First-principles data

- GaB5N4Sb2 in No. 38: LDA calculated band-gap energy 0.0 eV
- InAlO3 in No. 194, (0001) in-plane biaxial strain of +0.5%: HSE06@PBE calculated band-gap energy 3.9 eV
- In2Ga2P3As in No. 25, uniaxial [100] strain of -1%: HSE06@PBE calculated band-gap energy 1.3 eV
- MgO in Fm-3m: GW (G0W0@PBE) calculated band-gap energy 6.8 eV [experiment: band gap = 7.8 eV (magnesia)]